Calculated properties

rev-vdW-DF2 gives C2H4 adsorbed on Si-terminated Mo5Si3(110) (remark: this method missed its lab check) an adsorption energy (negative values indicate binding) of -1.45 eV and an E_form using CH4 gas and H2 gas as references of 0.91 eV.

rev-vdW-DF2 predicts that F_ads on C54-TiSi2(111) with Si termination and a preadsorbed Si areal density of 8.8 nm⁻² (surface cell area 1.36 nm²) (remark: this method missed its lab check on clean surfaces) has an adsorption energy (negative values indicate binding) of -5.05 eV and a ΔΔE_ads vs. clean surface (positive = weaker binding) of -0.03 eV.

RPBE//rev-vdW-DF2 predicts that surface-bound TaI4 on aluminum-terminated Al3Ta(110) (remark: the same calculation in rev-vdW-DF2 missed its lab check) has an adsorption energy (negative values indicate binding) of -1.96 eV and an energy of formation from Ta(s), HI(g) and H2(g) of -4.13 eV.

ωB97M-V//r2SCAN+rVV10 predicts that Sn(NMe2)4 adsorbed on bare AlN(10-10) (not dissociated, surface concentration 0.59E14 cm-2) (remark: not checked against measurements; at best metastable, as a reacted form is lower in r2SCAN+rVV10) has an E_ads (negative for stable adsorption) of -5.52 eV.

HSE06-D3//r2SCAN+rVV10 predicts that acetic acid adsorbed on fluorinated rutile TiO2(110), with 5.2 terminal F and 5.2 bridging F per nm² (not dissociated, surface concentration 0.87E14 cm-2) (remark: not checked against measurements; depends on the slab's thickness; the surface is metastable, as it has a lower form) has an E_ads (negative for stable adsorption) of -0.48 eV.

rev-vdW-DF2 predicts that the CH3CH(CH3)NH2 adsorbate on the Al/Ni-terminated NiAl(110) facet (remark: this method missed its lab check) has an adsorption energy (negative values indicate binding) of -1.15 eV and a formation energy taking CH4(g), NH3(g) and H2(g) as reference states of 0.93 eV.

RPBE//rev-vdW-DF2 gives CO2 adsorbed on Si-terminated ZrSi2(021) (axes c < a < b) (remark: the same calculation in rev-vdW-DF2 missed its lab check) an adsorption energy (negative values indicate binding) of 0.10 eV and a formation energy taking H2O(g), CH4(g) and H2(g) as reference states of 2.12 eV.

optB88-vdW//rev-vdW-DF2 predicts that surface-bound CH3Br on silicon-terminated TaSi2(10-12) (remark: the same calculation in rev-vdW-DF2 missed its lab check) has an adsorption energy (negative values indicate binding) of -0.46 eV and a formation energy taking CH4(g), HBr(g) and H2(g) as reference states of 0.27 eV.

RPBE-D3//r2SCAN+rVV10 predicts that HBr on Si(111) whose top Si atoms each carry one H (not dissociated, surface concentration 0.87E14 cm-2) (remark: not checked against measurements) has an E_ads (negative for stable adsorption) of -0.15 eV.

r2SCAN+rVV10//rev-vdW-DF2 gives CH4_ads on tungsten (110) (remark: the same calculation in rev-vdW-DF2 missed its lab check) an adsorption energy (negative values indicate binding) of -0.15 eV.

r2SCAN+rVV10 gives acetylacetone (enol) adsorbed on Ru(0001), with a quarter layer of O in hcp hollows (2×2) (not dissociated, surface concentration 0.99E14 cm-2) (remark: not checked against measurements) an E_ads (negative for stable adsorption) of -1.30 eV.

optB88-vdW//rev-vdW-DF2 gives adsorbed H2 on Ir(111) with preadsorbed CO at 5.8 per nm² (surface cell area 1.03 nm²) (remark: the same calculation in rev-vdW-DF2 missed its lab check on clean surfaces) an adsorption energy (negative values indicate binding) of -0.11 eV and a ΔΔE_ads vs. clean surface (positive = weaker binding) of -0.05 eV.